DFT results

HISS run on O vacancy with added NH near the interface of amorphous Al2O3 on amorphous InGaZnO4, 0.4 Å into the a-Al2O3 from interface 2 (remark: one site in one model; a metastable level in HSE06; the passivant doesn't stay bonded at the defect; includes a wider rearrangement of the stack; an unsure charge correction; the same calculation in HSE06 missed its lab check) finished: thermodynamic charge-state transition energy (+5/+4) measured from the valence band top of amorphous InGaZnO4 = 3.04 eV